[r2SCAN+rVV10] KCuSnTe2 (Pnma): net moment = 0.00 μB per atom
[r2SCAN] BaAu₂O₄ (barium gold oxide) (Pnma, #62): net moment = 0.00 μB per atom
[r2SCAN] Sc₂MgC (scandium magnesium carbide) (R3̄m, #166) (remark: the magnetic order is undecided): net moment = 0.09 μB per atom
[r2SCAN] AlTaO4 (I41md): net moment = 0.00 μB per atom
[r2SCAN+D4] GaSeI (R3m, #160): net moment = 0.00 μB per atom
[r2SCAN] yttrium indate (YInO₃) (P6₃cm, #185): net moment = 0.00 μB per atom
[r2SCAN] ordered Ge₀.₇₅Si₀.₂₅O₂ (I4̄2m, #121): net moment = 0.00 μB per atom
[r2SCAN] MoN2 (P63/mmc): net moment = 0.00 μB per atom
[r2SCAN] Zr₃SiO₈ (I4̄2m, #121): net moment = 0.00 μB per atom
[r2SCAN+D4] HgSbAs (R3m, #160): net moment = 0.00 μB per atom
[PBEsol] Hf-Re-Zn compound Hf₂ReZn (Fm3̄m, #225): net moment = 0.00 μB per atom
[r2SCAN] Mg2InN (Cmcm): net moment = 0.00 μB per atom
[r2SCAN] Tm-Ta-Pt compound Tm₃TaPt₁₂ (P4/mmm, #123) (remark: 4f moments left out): net moment = 0.00 μB per atom
[r2SCANh] K₁₆N₁₅ClO₁₆F₃₂ (Cm, #8): net moment = 0.00 μB per atom
[PBEsol] La₉C₅₆ (lanthanum carbide) (C2/m, #12): net moment = 0.00 μB per atom
[r2SCAN+rVV10] Zn₂ReAs₃O₁₃ (P3̄, #147): net moment = 0.00 μB per atom